Calculated properties

crystal  case  functional  remark  result
GaAs (gallium arsenide)  gold substituting for gallium (Au_Ga), total magnetic moment 1 μB for q = -1 and 0 μB for q = -2  r²SCAN  this method missed its lab check  double acceptor level (2-/-) above Ev 0.61 eV; double acceptor level (2-/-) below Ec 0.34 eV
amorphous In-Zn-O with In:Zn = 1:5  Zn atom (with a share of the trapped electrons; neighbours O at 1.93 and 1.96 Å; nearest metal Zn at 2.51 Å; 1.59 Å from the defect) at an O vacancy with one H 2.7 Å away (charge -1; as H on metal; the missing O was bonded to 4 Zn; the metals nearest to the vacant site are Zn at 1.6 Å, Zn at 1.7 Å, Zn at 1.7 Å, Zn at 2.8 Å and Zn at 3.1 Å)  LAK ΔSCF on r2SCAN geometries  not checked against measurements; a learned potential made the glass; metals trap two of the electrons, and in HSE06 such forms are almost never as stable as charge +1; without the cell's charged background, about 0.2 eV higher per unit of positive charge  zinc 2p core-level binding energy minus its mean value in the film without defects 0.47 eV
SiH3SiH2SiH2 on the Si-terminated tetragonal MoSi2(112) surface at an initial Br coverage of 6.5 atoms/nm²  1.24 nm² surface supercell  r2SCAN+rVV10//rev-vdW-DF2  the same calculation in rev-vdW-DF2 missed its lab check on clean surfaces; the surface itself rearranges; the layer rearranges into a higher form than its reference, and a lower one may exist; the layer has a lower arrangement that the search missed  formation energy ΔEf with respect to gaseous SiH4 and H2 -0.16 eV; shift in adsorption energy vs. the clean surface (positive if weaker) 0.89 eV
initially bare tetragonal SrTiO3(001), SrO-ended, after adsorbing 5.0 HF per nm²  reaction HF(g) → HF(surface, split or whole), 1.21 nm² cell  HSE06//r2SCAN+rVV10  not checked against measurements; a rebuilt layer, which a real surface needn't reach  mean differential reaction energy over the range from zero to this coverage -1.86 eV; incremental reaction energy, averaged from 2.5 per nm² up to this coverage -1.65 eV